Simulation summary

formula & symmetry & method & mean atomic volume [Å³/atom] \\
\hline
TaWS2Se2 & P3m1 & r²SCAN+D3(BJ) & 20.0 \\